DFT results

compound; symmetry; case; method; remark; result
polar orthorhombic (Pca21) ZrO2 with La on 6.25% of the cation sites and Nb on 6.25% of the cation sites; -; (001) film at +2% biaxial strain, one quasi-random Zr28La2Nb2O64 cell, uniform polarization reversal with the polar and spacer layers swapping roles; r2SCAN+rVV10; not checked against measurements; "E_reversed − E_initial (dopants fixed in place) -3.0 meV per formula unit; ½ΔP on switching, c-axis component 41.9 μC/cm2"
MgF2 (110); -; reaction Mg(N2H4)* + 2 F* → Mg vacancy + MgF2(N2H4)(g) at a top Mg atom (originally bonded to 5 F), 1.58 nm^2 surface supercell; rev-vdW-DF2//r2SCAN+rVV10; not checked against measurements; ΔE_des of the etch product 6.09 eV
aqueous-phase [WO2(C3H3O4)2(OH)]−; -; "distorted octahedral, singlet, ligand bound by 3 carboxyl O, protonated at carboxyl O ×2; ligand, in any protonation state: malonate"; ωB97M-V/SMD//B3LYP-D4 with no outer waters; -; "energy of the highest occupied molecular orbital -10.496 eV; E_LUMO (possibly a diffuse state) 0.606 eV; solvation free energy (continuum model) -289.2 kJ mol⁻¹; electric dipole moment with respect to the center of mass 10.07 D"
aqueous cleavage of the Zn-O bond of Zn(OH)(H2O)2-OIn(OH)2(H2O) (a cluster model of an oxide of In, Ga, Zn or Sn, such as IGZO or ITO) by H2O2 (keeping its O-O bond); -; 1 M etchant, 3 more waters treated explicitly, bond from the metal to the incoming group forms first; ωB97M-V/SMD//B3LYP-D4; "this method missed its lab check; includes the metal's uptake of water; the metal may hold too few waters; forms with a further bridge, which can be much lower, were left out"; free energy of the product complex with respect to the isolated reactants at 25 °C 3.4 kJ mol⁻¹
Ge-I; -; F_i–F_i, at the measured lattice, charge 0, C2h symmetry, local vibrational mode: the 2nd highest of 4, shared by the defect's F and F; PBEsol; the cell may be too small; harmonic frequency calculated in the 64-atom host supercell with one k-point 368 1/cm
diamond cubic Si; Fd-3m; C on Si's site next to In on Si's site, charge 0, spin 1/2, about Cs symmetry, nucleus: Si with 3 Si at 2.33 to 2.35 Å and 1 In at 2.56 Å, 4.05 Å from the atom with the most spin; PBEsol on HSE06 geometries; the cell is far too small for this state; net unpaired spin inside the atomic Voronoi polyhedron 0.009 electrons
bare GaAs(110); -; "F atom (bonded to Ga of the surface; one of 2 alike) of reacted SF6 (split into F3S (with no bond to the surface) and 3 × F (on Ga)), coverage 0.74 per nm²"; PBEsol ΔSCF on r2SCAN+rVV10 geometries; "not checked against measurements; other products may be lower"; F 1s core-level shift (CLS) from the line of F bound to S in gas-phase SF6 -5.36 eV
SiH2I2 adsorbed on Si-terminated tetragonal WSi2(112) precovered with 4.0 N(CH3)2 per nm²; -; 1.24 nm² cell; rev-vdW-DF2; this method missed its lab check on clean surfaces; "adsorption energy ΔE_ads (exothermic negative) -0.38 eV; E_ads − E_ads(clean surface), positive if weaker 0.26 eV"